Formula, Space group, System, Theory, Remark, Result
HgSb3, Pm-3m, on the lattice of HgBi3, PBE+SOC, -, N(E) within ~0.2 eV of EF 0.781 states/eV per atom
AlEu2Hg, Fm-3m, -, GGA-PBE, doubtful, N(E) within ~0.2 eV of EF 1.613 states/eV per atom; spin polarisation of the electronic states near the Fermi level 57.02 %
CrMoN2, P-3m1, -, r²SCAN, -, N(E) within ~0.2 eV of EF 0.647 states/eV per atom; average electron speed at the Fermi level 4.470 10⁵ m/s
Li2NbS6Ta, P4/m, at 6 GPa, RPBE+SOC, -, N(E) within ~0.2 eV of EF 0.194 states/eV per atom
CuPbSe2, P4/mmm, -, GGA-PBEsol, -, N(E) within ~0.2 eV of EF 0.556 states/eV per atom; average electron speed at the Fermi level 5.472 10⁵ m/s
C4NbTa2V, Pmm2, -2.25% uniaxial strain along [100], GGA-PBEsol, "doubtful: the average over energy may be far from the value at the Fermi level itself, and can even change the other way", N(E) within ~0.2 eV of EF 0.394 states/eV per atom
LaBiGa2S6, P4/mmm, on the lattice of LaYGa2S6, GGA-PBEsol, -, N(E) within ~0.2 eV of EF 0.248 states/eV per atom
C2GeSn3, P3m1, -, DFT-LDA, "doubtful: the k-mesh, or the interpolation on it, may be too coarse", N(E) within ~0.2 eV of EF 0.253 states/eV per atom
Pt2Ru2GeSi3, Pm, +1.5% biaxial strain in the (001) plane, GGA-PBE, doubtful, N(E) within ~0.2 eV of EF 0.150 states/eV per atom
BiClHg2, R3m, -, GGA-PBEsol, -, N(E) within ~0.2 eV of EF 0.205 states/eV per atom; average electron speed at the Fermi level 3.489 10⁵ m/s
HfV2N3, I4/mmm, -, r²SCAN, -, N(E) within ~0.2 eV of EF 0.574 states/eV per atom
Sc2SeTe2, P-6m2, -2% biaxial strain in the (0001) plane, RPBE, doubtful, N(E) within ~0.2 eV of EF 0.048 states/eV per atom
Al3GaNi2, Pmmm, at 3 GPa, SCAN, -, N(E) within ~0.2 eV of EF 0.478 states/eV per atom
Al2FeMn, P4/mmm, -1.5% uniaxial strain along [100], optB86b-vdW, -, N(E) within ~0.2 eV of EF 0.804 states/eV per atom; average electron speed at the Fermi level 2.662 10⁵ m/s; spin polarisation of the electronic states near the Fermi level -54.56 %; largest atomic spin magnetic moment 2.111 μB
Nb4TiC2N3, P-6m2, -, GGA-PBE, -, N(E) within ~0.2 eV of EF 0.514 states/eV per atom; spin polarisation of the electronic states near the Fermi level 12.44 %; largest atomic spin magnetic moment 0.178 μB
CaCuO2, P4/mmm, -, GGA-PBEsol, -, N(E) within ~0.2 eV of EF 0.175 states/eV per atom; average electron speed at the Fermi level 6.715 10⁵ m/s; shear modulus (VRH average) 70.26 GPa; polycrystalline Young's modulus (Hill) 179.5 GPa; elastic modulus C11 322.4 GPa; elastic modulus C12 166.2 GPa